Simulation summary

LAK on r2SCAN geometries gives a Ga atom (bonded to 4 O; 3.33 Å from the defect) at an O vacancy (charge +2; the missing O was bonded to 2 In and 2 Zn; nearest metals Zn at 2.3 Å, In at 2.5 Å, Zn at 3.1 Å, Ga at 3.3 Å and In at 3.3 Å) in underdense amorphous InGaZnO4 of density 5.24 g/cm³ (remark: such values missed their lab check; a learned potential made the glass) a NQCC C_Q for Ga-71 of 13.6 MHz. LAK on r2SCAN geometries predicts that a Ga atom (bonded to 4 O at 1.81 to 1.87 Å) in non-crystalline In–Ga–Zn oxide with [In]:[Ga]:[Zn] = 1:3:2 (quenched sample no. 3, free of defects) (remark: such values missed their lab check; a learned potential made the glass) has a NQCC C_Q for Ga-71 of -19.5 MHz. LAK on r2SCAN geometries gives a Ga atom (bonded to 5 O; 3.90 Å from the defect) at an O vacancy (charge 0; the missing O was bonded to 3 Ga; nearest metals Ga at 1.1 Å, Ga at 1.7 Å, Ga at 2.6 Å, Ga at 3.1 Å and Ga at 3.5 Å) in amorphous Ga2O3 (remark: such values missed their lab check; a learned potential made the glass) a NQCC C_Q for Ga-71 of 11.0 MHz. LAK on r2SCAN geometries predicts that a Ga atom (bonded to 5 O; 2.08 Å from the defect) at an O vacancy holding one H (charge -1; as H on metal; the missing O was bonded to 2 Ga and 2 Zn; nearest metals Ga at 1.4 Å, Ga at 1.7 Å, Ga at 2.1 Å, Ga at 3.0 Å and Ga at 3.6 Å) in amorphous Ga-Zn oxide (Ga:Zn = 5:1) (remark: such values missed their lab check; a learned potential made the glass; metals trap two of the electrons, and in HSE06 such forms are almost never as stable as charge +1) has a NQCC C_Q for Ga-71 of -19.3 MHz. HSE06 on r2SCAN geometries predicts that a Ga atom (bonded to 5 O; 2.56 Å from the defect) at interstitial H (charge -1; as a hydroxyl; nearest metals Ga at 2.6 Å, In at 2.7 Å, In at 2.8 Å, In at 2.9 Å and Zn at 2.9 Å) in amorphous In-Ga-Zn oxide (In:Ga:Zn = 1:4:1) (remark: such values missed their lab check; a learned potential made the glass; metals trap two of the electrons, and in HSE06 such forms are almost never as stable as charge +1; includes a lasting rearrangement of the glass) has a NQCC C_Q for Ga-71 of -8.6 MHz. r2SCAN with semicore states gives a Ga atom (bonded to 4 O at 1.81 to 1.86 Å) in amorphous In-Ga-Zn oxide (In:Ga:Zn = 2:2:1) (defect-free, quenched sample 8) (remark: such values missed their lab check; a learned potential made the glass) a NQCC C_Q for Ga-71 of 10.7 MHz. HSE06 on r2SCAN geometries predicts that a Ga atom (bonded to 4 O at 1.81 to 1.89 Å) (the lower in coupling of 2 such) in non-crystalline In-Ga oxide of metal composition In:Ga = 1:1 (quenched sample no. 2, free of defects) (remark: such values missed their lab check; a learned potential made the glass) has a NQCC C_Q for Ga-71 of -27.3 MHz. LAK on r2SCAN geometries predicts that a Ga atom (bonded to 4 O; 3.60 Å from the defect) at an O vacancy holding one H (charge +1; as H on metal; the missing O was bonded to 1 In and 2 Ga; nearest metals Ga at 1.7 Å, In at 2.0 Å, Ga at 2.8 Å, Ga at 2.9 Å and Ga at 3.3 Å) in non-crystalline In–Ga–Zn oxide with [In]:[Ga]:[Zn] = 2:3:1 (remark: such values missed their lab check; a learned potential made the glass) has a NQCC C_Q for Ga-71 of 21.5 MHz. LAK on r2SCAN geometries gives a Ga atom (bonded to 4 O; 3.94 Å from the defect) at an O vacancy holding two H (charge +2; as one H on metal and a hydroxyl; the missing O was bonded to 1 In, 1 Ga and 2 Zn; nearest metals Zn at 1.7 Å, Ga at 2.0 Å, Zn at 2.1 Å, In at 3.0 Å and Ga at 3.4 Å) in amorphous In-Ga-Zn oxide (In:Ga:Zn = 3:1:2) (remark: such values missed their lab check; a learned potential made the glass; includes a lasting rearrangement of the glass) a NQCC C_Q for Ga-71 of -18.4 MHz. LAK on r2SCAN geometries gives a Ga atom (bonded to 4 O; 3.26 Å from the defect) at an O vacancy holding two H (charge 0; as two H on metals; the missing O was bonded to 2 In and 1 Zn; nearest metals In at 2.0 Å, Zn at 2.3 Å, In at 2.4 Å, Ga at 2.8 Å and Ga at 3.4 Å) in non-crystalline In–Ga–Zn oxide with [In]:[Ga]:[Zn] = 3:2:1 (remark: such values missed their lab check; a learned potential made the glass) a NQCC C_Q for Ga-71 of -13.6 MHz. DFT (r2SCAN) predicts that a Ga atom (bonded to 4 O; 3.99 Å from the defect) at interstitial H (charge -1; as H on metal; nearest metals Ga at 1.6 Å, In at 2.4 Å, Zn at 2.9 Å, Ga at 2.9 Å and Ga at 3.0 Å) in non-crystalline In–Ga–Zn oxide with [In]:[Ga]:[Zn] = 1:3:6 (remark: such values missed their lab check; a learned potential made the glass; usually not the lowest form at this charge) has a NQCC C_Q for Ga-71 of 10.2 MHz and an asymmetry parameter of the nuclear quadrupole interaction of 0.74.